First-principles data

formula & space group & system & functional & remark & cell length a [Å] & lattice constant c [Å] & average distance from the dopant site to its 12 nearest neighbors [Å] & relative change in volume per atom [%] \\
\hline
MnFe$_3$Ni$_2$ & P4/mmm, No. 123 & Cu replacing Ni, Cu doping level: 25% & PBEsol & doubtful & 2.452 & 10.67 & 2.498 & 0.898 \\